Relaxed structures from a DFT study of Al(CH3)3 adsorbed on Ru(10-15) precovered with 7.4 CH3 per nm²

They can include metastable forms and reference structures, such as a clean host or a free molecule. Learned potentials proposed many of the starting structures, and made any amorphous part.

A slab (C10H30Ru80), relaxed in rev-vdW-DF2 with the first 40 atoms held:
120
Lattice="12.5651 0 0 -1.1695 10.7792 0 0 0 27.5" pbc="T T F"
Ru 6.883 0.747 6
Ru 6.591 3.442 6
Ru 6.299 6.136 6
Ru 6.006 8.831 6
Ru 0.308 0.034 6.134
Ru 0.016 2.728 6.134
Ru -0.276 5.423 6.134
Ru -0.569 8.118 6.134
Ru 4.544 1.856 6.803
Ru 4.252 4.551 6.803
Ru 3.96 7.246 6.803
Ru 3.667 9.941 6.803
Ru 10.535 1.143 6.937
Ru 10.242 3.838 6.937
Ru 9.95 6.533 6.937
Ru 9.657 9.227 6.937
Ru 2.498 0.271 7.607
Ru 2.205 2.966 7.607
Ru 1.913 5.661 7.607
Ru 1.621 8.355 7.607
Ru 8.196 2.252 7.741
Ru 7.903 4.947 7.741
Ru 7.611 7.642 7.741
Ru 7.318 10.337 7.741
Ru 0.159 1.381 8.41
Ru -0.134 4.075 8.41
Ru -0.426 6.77 8.41
Ru -0.718 9.465 8.41
Ru 6.149 0.667 8.544
Ru 5.857 3.362 8.544
Ru 5.564 6.057 8.544
Ru 5.272 8.752 8.544
Ru 10.385 2.49 9.214
Ru 10.092 5.185 9.214
Ru 9.8 7.88 9.214
Ru 9.508 10.574 9.214
Ru 3.81 1.777 9.348
Ru 3.518 4.471 9.348
Ru 3.225 7.166 9.348
Ru 2.933 9.861 9.348
Ru 8.336 0.906 10.011
Ru 8.038 3.601 10.01
Ru 7.763 6.288 10.003
Ru 7.48 8.995 10.032
Ru 1.78 0.201 10.114
Ru 1.471 2.893 10.109
Ru 1.188 5.579 10.116
Ru 0.891 8.264 10.115
Ru 5.975 2.024 10.766
Ru 5.69 4.696 10.771
Ru 5.404 7.392 10.773
Ru 5.104 10.101 10.791
Ru 11.698 4 10.912
Ru 11.377 6.71 10.924
Ru 11.98 1.278 10.953
Ru 11.079 9.38 10.961
Ru 3.954 0.448 11.627
Ru 3.63 3.128 11.601
Ru 3.361 5.822 11.643
Ru 3.049 8.512 11.602
Ru 9.626 2.44 11.69
Ru 9.344 5.082 11.711
Ru 9.012 7.793 11.785
Ru 8.717 10.519 11.791
Ru 1.566 1.559 12.339
Ru 1.289 4.224 12.3
Ru 0.75 9.614 12.273
Ru 7.007 6.2 12.447
Ru 0.957 6.886 12.354
Ru 7.583 0.804 12.454
Ru 7.233 3.511 12.457
Ru 6.639 8.829 12.464
Ru 11.84 2.712 13.085
Ru 11.565 5.243 13.107
Ru 11.412 8.103 13.211
Ru 11.128 10.746 13.168
Ru 5.33 1.909 13.315
Ru 4.991 4.625 13.329
Ru 4.665 7.25 13.329
Ru 4.385 10.035 13.307
H 8.827 10.692 13.773
C 8.023 7.578 13.861
H 9.139 7.717 13.907
C 8.983 0.405 14.01
H 2.044 1.539 14.269
H 1.322 6.809 14.299
H 7.86 6.601 14.389
C 1.337 0.67 14.479
H 9.283 1.366 14.457
H 7.57 8.378 14.492
C 0.429 7.484 14.554
H 3.789 2.206 14.69
H 3.018 9.426 14.745
C 4.113 3.274 14.795
H 3.145 3.812 14.762
C 3.706 8.53 14.846
H 7.387 10.517 14.776
H 0.828 10.626 14.803
C 11.295 4.1 14.904
H 2.975 7.711 14.939
H 11.446 2.968 15.035
H 0.879 8.376 15.013
C 10.761 9.21 14.979
H 10.351 10.275 14.972
C 5.957 0.83 15.067
H 5.824 5.154 15.09
C 5.244 6.135 15.094
H 5.247 10.57 15.061
H 10.255 4.263 15.231
H 0.759 1.041 15.341
H -0.099 6.901 15.327
H 6.809 1.433 15.418
H 9.898 8.653 15.379
H 6.005 6.822 15.499
H 12.006 4.529 15.63
H 11.557 9.23 15.735
H 5.154 0.82 15.82
H 4.594 3.385 15.777
H 4.421 6.028 15.816
H 4.277 8.621 15.78
